Computed values

Calculations on Mg<sub>Ga</sub> in CdZn<sub>2</sub>Ga<sub>4</sub>Ge<sub>3</sub>N<sub>10</sub> [P2<sub>1</sub>, no. 4] with the study of a defect (r2SCAN, against HSE06's band edges) yield a defect formation energy at mid-gap under the most favorable growth conditions of 1.40 eV.

Calculations on Na on Sr's site in Sr3SnTe4 [Cmmm] with the study of a defect (r2SCAN, against HSE06's band edges, with one trapped carrier's self-interaction removed) yield a defect formation energy at mid-gap under the most favorable growth conditions of -0.27 eV.

With the study of a defect (r2SCAN, against HSE06's band edges), we obtain for interstitial H in Pb3Ge2Se6 [R-3c] a defect formation energy at mid-gap under the most favorable growth conditions of 0.91 eV.

Calculations on F<sub>N</sub> in Mg<sub>3</sub>Al<sub>2</sub>N<sub>4</sub> [P6<sub>3</sub>/mmc, no. 194] with the study of a defect (r2SCAN, against HSE06's band edges) yield a defect formation energy at mid-gap under the most favorable growth conditions of 0.14 eV.

With the study of a defect (r2SCAN+rVV10, against HSE06's band edges, with one trapped carrier's self-interaction removed), we obtain for P<sub>Te</sub> in Mg<sub>3</sub>CdTe<sub>4</sub> [P-43m, no. 215] a defect formation energy at mid-gap under the most favorable growth conditions of 0.74 eV.

Calculations on Li on Be's site in BeBr2 [Ibam] with the study of a defect (r2SCAN+rVV10, against HSE06's band edges, with one trapped carrier's self-interaction removed) yield a defect formation energy at mid-gap under the most favorable growth conditions of 0.29 eV.

Calculations on Si<sub>P</sub> in Al<sub>5</sub>AsP<sub>4</sub> [Cmc2<sub>1</sub>, no. 36] with the study of a defect (r2SCAN+rVV10, against HSE06's band edges) yield a defect formation energy at mid-gap under the most favorable growth conditions of 0.93 eV.

Calculations on P on S's site in BSBr [Pca21] with the study of a defect (r2SCAN+rVV10, against HSE06's band edges) yield a defect formation energy at mid-gap under the most favorable growth conditions of 1.10 eV.

With the study of a defect (r2SCAN+rVV10, against HSE06's band edges), we obtain for Li on Be's site in Be5Sb2Te4 [I41/amd] a defect formation energy at mid-gap under the most favorable growth conditions of 0.19 eV.

With the study of a defect (r2SCAN, against HSE06's band edges), we obtain for H<sub>i</sub> in YBi<sub>2</sub>Cu<sub>3</sub>O<sub>3</sub>Se<sub>3</sub> [Pmmn, no. 59] a defect formation energy at mid-gap under the most favorable growth conditions of 1.92 eV.

Calculations on Zn<sub>i</sub> in chalcopyrite zinc silicon nitride with the study of a defect (r2SCAN, against HSE06's band edges) yield a defect formation energy at mid-gap under the most favorable growth conditions of 4.65 eV and an interstitial E<sub>f</sub> at E<sub>F</sub> = E<sub>g</sub>/2 (elemental chemical potential) of 4.65 eV.

Calculations on interstitial H in Cd₂RuCl₆ (cadmium ruthenium chloride) [Pnnm, no. 58] with the study of a defect (r2SCAN+rVV10, against HSE06's band edges) yield a defect formation energy at mid-gap under the most favorable growth conditions of 1.78 eV.

Calculations on P on S's site in LiAgAlBS4 [I-4] with the study of a defect (r2SCAN, against HSE06's band edges) yield a defect formation energy at mid-gap under the most favorable growth conditions of 1.93 eV.

With the study of a defect (r2SCAN, against HSE06's band edges), we obtain for Co<sub>i</sub> in BeAl<sub>2</sub>SiN<sub>4</sub> [I-4, no. 82] a defect formation energy at mid-gap under the most favorable growth conditions of 5.22 eV and a cobalt interstitial defect formation energy relative to the pure element, with the Fermi level at midgap of 5.22 eV.

Calculations on Tl<sub>Pb</sub> in lead sulphide [Cmcm, no. 63] with the study of a defect (r2SCAN+rVV10, against HSE06's band edges) yield a defect formation energy at mid-gap under the most favorable growth conditions of -0.09 eV.

With the study of a defect (r2SCAN, against HSE06's band edges), we obtain for interstitial H in AlNbO3 [P21] a defect formation energy at mid-gap under the most favorable growth conditions of 1.95 eV.

Calculations on H<sub>i</sub> in K<sub>3</sub>BiS<sub>3</sub> [P2<sub>1</sub>3, no. 198] with the study of a defect (r2SCAN+rVV10, against HSE06's band edges) yield a defect formation energy at mid-gap under the most favorable growth conditions of 1.34 eV and a formation energy of H_i⁺ at the VBM of -0.36 eV.

Calculations on interstitial H in calcium ferrite-type CaAl2O4 [Pnma] with the study of a defect (r2SCAN, against HSE06's band edges) yield a defect formation energy at mid-gap under the most favorable growth conditions of 1.89 eV.

With the study of a defect (r2SCAN, against HSE06's band edges), we obtain for P<sub>Se</sub> in MgBeSe<sub>2</sub> [I-42d, no. 122] a defect formation energy at mid-gap under the most favorable growth conditions of 0.96 eV.

With the study of a defect (r2SCAN+rVV10, against HSE06's band edges), we obtain for H<sub>i</sub> in Mg<sub>5</sub>Bi<sub>2</sub>Te<sub>2</sub> [P4<sub>2</sub>/nmc, no. 137] a defect formation energy at mid-gap under the most favorable growth conditions of 1.17 eV.

With the study of a defect (r2SCAN, against HSE06's band edges), we obtain for Au<sub>i</sub> in geikielite (magnesium titanium trioxide) [R-3, no. 148] a defect formation energy at mid-gap under the most favorable growth conditions of 5.85 eV and a gold interstitial defect formation energy relative to the pure element, with the Fermi level at midgap of 5.85 eV.

Calculations on H<sub>i</sub> in monoclinic GaAlO<sub>3</sub> with the study of a defect (r2SCAN, against HSE06's band edges) yield a defect formation energy at mid-gap under the most favorable growth conditions of 0.64 eV.

With the study of a defect (r2SCAN, against HSE06's band edges, with one trapped carrier's self-interaction removed), we obtain for As on Se's site in BaDyAgSe3 [Cmcm] a defect formation energy at mid-gap under the most favorable growth conditions of 1.10 eV.

Calculations on Sb<sub>Se</sub> in SrSnSe<sub>2</sub> [Fd-3m, no. 227] with the study of a defect (r2SCAN+rVV10, against HSE06's band edges, with one trapped carrier's self-interaction removed) yield a defect formation energy at mid-gap under the most favorable growth conditions of 0.97 eV.

Calculations on H<sub>i</sub> in CsAlTiO<sub>4</sub> [Pna2<sub>1</sub>, no. 33] with the study of a defect (r2SCAN, against HSE06's band edges) yield a defect formation energy at mid-gap under the most favorable growth conditions of 0.81 eV.

Calculations on O<sub>i</sub> in YAlHf<sub>2</sub>O<sub>7</sub> [Cmcm, no. 63] with the study of a defect (r2SCAN, against HSE06's band edges) yield a defect formation energy at mid-gap under the most favorable growth conditions of 2.35 eV and an interstitial E<sub>f</sub> at E<sub>F</sub> = E<sub>g</sub>/2 (elemental chemical potential) of 1.25 eV.

With the study of a defect (r2SCAN, against HSE06's band edges, with one trapped carrier's self-interaction removed), we obtain for Na on Ca's site in Ca2SeS [P-6m2] a defect formation energy at mid-gap under the most favorable growth conditions of -0.75 eV.

With the study of a defect (r2SCAN, against HSE06's band edges), we obtain for H<sub>i</sub> in Ba<sub>3</sub>Sr<sub>9</sub>Bi<sub>4</sub>Br<sub>12</sub> [C2, no. 5] a defect formation energy at mid-gap under the most favorable growth conditions of 1.16 eV.

Calculations on Rb<sub>Sr</sub> in Sr<sub>9</sub>O<sub>8</sub>S [P-3m1, no. 164] with the study of a defect (r2SCAN, against HSE06's band edges) yield a defect formation energy at mid-gap under the most favorable growth conditions of 0.43 eV.

Calculations on N vacancy in Zn2GaTaN4 [Pbca] with the study of a defect (r2SCAN, against HSE06's band edges) yield a defect formation energy at mid-gap under the most favorable growth conditions of 1.89 eV.

With the study of a defect (r2SCAN, against HSE06's band edges), we obtain for Cr<sub>Mg</sub> in Mg<sub>4</sub>ZnO<sub>5</sub> [I4/m, no. 87] a defect formation energy at mid-gap under the most favorable growth conditions of 0.04 eV.

Calculations on H<sub>i</sub> in Ba<sub>3</sub>Si<sub>2</sub>Te<sub>6</sub> [R-3c, no. 167] with the study of a defect (r2SCAN, against HSE06's band edges) yield a defect formation energy at mid-gap under the most favorable growth conditions of 1.71 eV.